Simulation summary

Cs2PbSn [Pnn2] by r2SCAN+rVV10 -> formation enthalpy -0.3 eV/atom
quadruple perovskite YCu3Fe4O12 [Im-3] by DFT (r2SCAN) -> formation enthalpy -1.6 eV/atom
LiCaBi [F-43m] by hybrid DFT (HSE06) -> formation enthalpy -0.8 eV/atom
TiV2Si3 [P6_3/mmc] by DFT (r2SCAN) -> formation enthalpy -0.2 eV/atom
BaYCuTe3 [Cmcm] by DFT-PBEsol -> formation enthalpy -1.3 eV/atom
Ag2BiTeI3 [Cm] by r2SCAN+D4 -> formation enthalpy -0.3 eV/atom
NiMn2O4 [Fdd2] by DFT (r2SCAN) -> formation enthalpy -1.8 eV/atom
Ra3FeO5 [I422] by DFT (r2SCAN) -> formation enthalpy -2.4 eV/atom